Computed values

Within HSE06, Ca3Pt2In3 (space group P31m) is found to have a density of states within about 0.4 eV of the Fermi level of 0.451 states/eV per atom.

Within r2SCAN+rVV10, NbMoCr2C2 (space group P4mm) is found to have a density of states within about 0.4 eV of the Fermi level of 0.611 states/eV per atom.

Within PBEsol, SnGe3Si (space group P1) is found to have a density of states within about 0.4 eV of the Fermi level of 0.080 states/eV per atom.

Within HSE06, WMo2CrN4 (space group P-6m2) is found to have a density of states within about 0.4 eV of the Fermi level of 0.382 states/eV per atom.

Cd substituting for Pb (14-fold site) in Li8Pb3 (space group C2/m) (1 in 9) was studied in PBEsol, where its density of states within about 0.4 eV of the Fermi level equals 0.258 states/eV per atom.

TaV5 (space group P2/m) was studied in MVS, where its density of states within about 0.4 eV of the Fermi level equals 1.462 states/eV per atom.

Within r2SCAN+D4, a neutral H interstitial in Mg3AlB8 (space group P6/mmm) (48-atom cell) is found to have a density of states within about 0.4 eV of the Fermi level of 0.153 states/eV per atom.

A Li dopant on an Au site (LiAu) (next to 4 Ni and 8 Zn) in Ni3Au2Zn3 (space group P-4m2) (25% Li-doped) was studied in LDA, where its density of states within about 0.4 eV of the Fermi level equals 0.528 states/eV per atom.

AuTeSe (space group P2/c) was studied in HSE06, where its density of states within about 0.4 eV of the Fermi level equals 0.183 states/eV per atom.

Within HSE06, Ti10BC5Si4 (space group P2/m) is found to have a density of states within about 0.4 eV of the Fermi level of 0.262 states/eV per atom.

A Mn dopant on an Ir site (MnIr) (next to 6 Cu and 6 Ir) in Ir3Cu2 (space group R-3m) (site fraction 1/21) was studied in BEEF-vdW, where its density of states within about 0.4 eV of the Fermi level equals 0.853 states/eV per atom, its spin polarisation near the Fermi level equals -0.66 %, its net spin moment of the cell equals 4.558 μB and its largest spin moment on one atom equals 3.392 μB.

Within BEEF-vdW, a neutral Cu-site vacancy (VCu) (site 2 of 7) in Pd2Cu13 (space group P-1) (30-site supercell) is found to have a density of states within about 0.4 eV of the Fermi level of 0.308 states/eV per atom.

Within r2SCAN+rVV10, a neutral Co vacancy (next to 6 Te) in Co3Te4 (space group R-3m) (28-atom cell) is found to have a density of states within about 0.4 eV of the Fermi level of 0.658 states/eV per atom, a spin polarisation near the Fermi level of -22.00 %, a net spin moment of the cell of 9.991 μB and a largest spin moment on one atom of 1.474 μB.

Within HSE06, Pb substituting for Ti (next to 4 Nb and 8 Si) in Ti2NbVSi4 (space group Pmmm) (12.5% Pb) is found to have a density of states within about 0.4 eV of the Fermi level of 0.373 states/eV per atom.

Y3PSb2 (space group C2/m) was studied in LDA, where its density of states within about 0.4 eV of the Fermi level equals 0.189 states/eV per atom.

A neutral Au antisite on the In site (AuIn) in Ca3Au2AgIn3 (space group P31m) (27-site supercell) was studied in OFR2, where its density of states within about 0.4 eV of the Fermi level equals 0.503 states/eV per atom.